Simulation summary

Task: estimate the ωB97M-V//ωB97X-D3(BJ) result for the O⁻ + GeI<sub>2</sub>⁺ ion-pair channel of gas-phase GeOI<sub>2</sub> under electron impact (remark: not checked against measurements).
Answer: thermochemical threshold energy at 0 K 10.91 eV

Q: What does PBE0-D3(BJ)//ωB97X-D3(BJ) give for the EI fragmentation Ir(CO)(PF<sub>3</sub>) + e⁻ → [CO]⁺ + Ir(PF<sub>3</sub>) + 2e⁻ (gas phase) (remark: not checked against measurements)?
A: The thermochemical threshold energy at 0 K is 16.15 eV.